DFT results

[PET-OMat-S (machine-learned potential)] NbW6Mo5 in Immm, no. 71, neutral V_Mo (site 1 of 3), relative to the pure elements, supercell of 24 atoms: defect formation energy = 3.8 eV
[r2SCAN meta-GGA] Zn8SSe7 in R3m, neutral Zn vacancy (site 6 of 8), 48-atom cell, from the pure elements: defect formation energy = 3.8 eV
[optPBE-vdW] YSc3Al4N8 in Cm, no. 8, neutral V_N (site 6 of 8), relative to the pure elements, supercell of 48 atoms (remark: doubtful: it includes the strain energy of another functional's geometry): defect formation energy = 4.2 eV
[r2SCAN-L] Pd3AgSe6 in R3, no. 146, neutral Se_Pd (site 2 of 3), relative to the pure elements, supercell of 40 atoms (remark: doubtful: it includes the strain energy of another functional's geometry): defect formation energy = 1.9 eV
[r2SCAN meta-GGA] CoPdNi5 in I4mm, no. 107, neutral Pd_Ni (site 5 of 5), relative to the pure elements, supercell of 35 atoms: defect formation energy = 0.1 eV
[DFT (PBEsol)] RbSO2H in C2/m, no. 12, neutral V_Rb (10-fold site), relative to the pure elements, supercell of 40 atoms (remark: doubtful: the cell isn't fully relaxed): defect formation energy = 4.4 eV
[PET-MAD-S 1.6 (machine-learned potential)] Ba5Al5Si in P-6m2, no. 187, neutral V_Al (3-fold site), relative to the pure elements, supercell of 44 atoms: defect formation energy = 1.2 eV
[HSE06 hybrid DFT] InGaAsSb in P1, no. 1, neutral As_Ga (next to 3 As and 1 Sb), relative to the pure elements, supercell of 32 atoms (remark: doubtful: it includes the strain energy of another functional's geometry): defect formation energy = 1.7 eV
[TM] TlMo2O2Cl7 in P-1, no. 2, neutral Tl_Mo (5-fold site), relative to the pure elements, supercell of 24 atoms (remark: doubtful: it includes the strain energy of another functional's geometry): defect formation energy = 4.9 eV
[DFT (PBEsol)] SnGe14C in P3m1, no. 156, neutral V_Sn, relative to the pure elements, supercell of 64 atoms (remark: doubtful): defect formation energy = 1.0 eV
[optB86b-vdW] Y2VIr3 in R-3m, no. 166, neutral Y_Ir, relative to the pure elements, supercell of 24 atoms (remark: doubtful: it includes the strain energy of another functional's geometry): defect formation energy = 3.2 eV
[HSE06 hybrid DFT] NiCdF6 in R-3, no. 148, neutral Ni_i, relative to the pure elements, supercell of 32 atoms (remark: doubtful: it includes the strain energy of another functional's geometry): defect formation energy = -5.0 eV
[PET-OMat-S (machine-learned potential)] TaW3S5Se3 in P1, no. 1, neutral V_S (site 2 of 5), relative to the pure elements, supercell of 24 atoms (remark: doubtful: it includes the strain energy of another functional's geometry): defect formation energy = 3.0 eV
[BLYP] La7YCo3 in P3, no. 143, neutral V_Co, relative to the pure elements, supercell of 33 atoms (remark: doubtful: it includes the strain energy of another functional's geometry): defect formation energy = 0.3 eV
[HSEsol] α-Cr, neutral Cr_i, relative to the pure elements, supercell of 32 atoms (remark: doubtful: it includes the strain energy of another functional's geometry): defect formation energy = 6.1 eV
[HSE06 hybrid DFT] PdCo7Si2Ge2 in Pm, no. 6, neutral Si_Ge (site 1 of 2), relative to the pure elements, supercell of 24 atoms (remark: doubtful: it includes the strain energy of another functional's geometry): defect formation energy = -0.8 eV
[BEEF-vdW] InGa5P6 in Pm, neutral Li interstitial, 24-atom cell, from the pure elements (remark: doubtful: it includes the strain energy of another functional's geometry): defect formation energy = 0.8 eV
[SOGGA] Ag3GaTe4 in I-42m, no. 121, neutral B_i, relative to the pure elements, supercell of 32 atoms (remark: doubtful: it includes the strain energy of another functional's geometry): defect formation energy = 1.4 eV
[DFT (PBEsol)] V4AuAlC2 in P-6m2, no. 187, neutral v_C, relative to the pure elements, supercell of 32 atoms: defect formation energy = 2.9 eV
[r2SCAN meta-GGA] MgZnGa4O8 in C2/m, no. 12, neutral Mg_Ga (4-fold site), relative to the pure elements, supercell of 28 atoms: defect formation energy = 0.2 eV
[PET-OMat-S (machine-learned potential)] CsNa5Bi2 in P3m1, no. 156, neutral Na_Bi (11-fold site), relative to the pure elements, supercell of 32 atoms: defect formation energy = 1.9 eV
[DFT (PBEsol)] Pd2AgB in R3m, no. 160, neutral V_Ag, relative to the pure elements, supercell of 28 atoms: defect formation energy = 1.3 eV
[DFT (PBEsol)] In4GaAl3N8 in Cm, neutral Ga-on-Al antisite (site 1 of 3), 32-atom cell, from the pure elements: defect formation energy = 1.7 eV
[PET-OMat-S (machine-learned potential)] Zr3Co2In3 in P31m, no. 157, neutral V_Co, relative to the pure elements, supercell of 24 atoms: defect formation energy = 1.0 eV